Computed values

Crystal  Space group  Method  Effective mass of electrons [m_e]
HgS₄TeZn₄  No. 8  DFT-r2SCAN  0.14